Computed values

formula; system; functional; remark; energy of molecular adsorption, with negative values meaning bound [eV]
W(110) (clean surface); "tetrakis(dimethylamido)hafnium adsorbed on a full inhibitor layer of butylphosphonic acid (bound by BuPO3H2 → PC4H10O3* + ½ H2; 5.4 per nm²), in-plane cell area 1.48 nm²"; r2SCAN+rVV10; not checked against measurements; -0.69
a-Al2O3 slab with 7.2 surface OH per nm²; pivalic acid adsorbed, in-plane cell area 1.11 nm²; r2SCAN+rVV10; "not checked against measurements; includes a surface proton's move; one patch of a glass that a learned potential made; the slab has a lower form"; -1.61
Mo(110) (clean surface); "MoO2Cl2 adsorbed on a full inhibitor layer of acetic acid (bound by AcOH → C2H3O* + O* + ½ H2; 3.9 per nm²), less one molecule per cell,, in-plane cell area 1.54 nm²"; rev-vdW-DF2//r2SCAN+rVV10; not checked against measurements; -2.25
methylated a-SiO2 (SiOCH model) with 2.8 Si-CH3 and 1.4 OH per nm²; "tetrakis(dimethylamido)hafnium adsorbed on a full inhibitor layer of butylphosphonic acid (bound by BuPO3H2 + OH* → PC4H10O3* + H2O; 0.7 per nm²), in-plane cell area 1.45 nm²"; optB88-vdW//r2SCAN+rVV10; "not checked against measurements; one patch of a glass that a learned potential made; the slab may have a lower form"; -1.06
Ru(0001) (clean surface); "HfCl4 adsorbed on a full inhibitor layer of butylphosphonic acid (bound by BuPO3H2 → PC4H10O3* + ½ H2; 5.7 per nm²), less one molecule per cell,, in-plane cell area 1.57 nm²"; optB88-vdW//r2SCAN+rVV10; "not checked against measurements; the reference layer relaxed to a lower form"; -0.48
a-HfO2 slab with 6.7 surface OH per nm²; "methoxo(methyl)bis(methylcyclopentadienyl)hafnium adsorbed on a full inhibitor layer of butylphosphonic acid (bound by BuPO3H2 + OH* → PC4H10O3* + H2O; 3.3 per nm²), in-plane cell area 1.19 nm²"; ωB97M-V//r2SCAN+rVV10; "not checked against measurements; one patch of a glass that a learned potential made"; -1.06
a-Si3N4 surface bearing 4.3 NH2 groups and 4.3 NH groups per nm²; "MoCl5 adsorbed on a full inhibitor layer of acetic acid (bound by AcOH + NH2* → C2H3O2* + NH3; 4.3 per nm²), in-plane cell area 1.16 nm²"; HSE06-D3(BJ)//r2SCAN+rVV10; "not checked against measurements; one patch of a glass that a learned potential made; the slab has a lower form"; -0.87
bare TiN(100) surface; "RuO4 adsorbed on a full inhibitor layer of 1,2,4-triazole (bound by triazole → C2H2N3* + ½ H2; 5.6 per nm²), in-plane cell area 1.78 nm²"; optB88-vdW//r2SCAN+rVV10; not checked against measurements; -0.54
bare Cu(111); "MoCl5 adsorbed on a full inhibitor layer of butylphosphonic acid (bound by BuPO3H2 → PC4H10O3* + ½ H2; 5.4 per nm²), less one molecule per cell,, 1.48 nm² cell"; optB88-vdW//r2SCAN+rVV10; "not checked against measurements; the adsorbed precursor is ionized, so this holds only at about one per cell; the reference layer relaxed to a lower form"; -1.21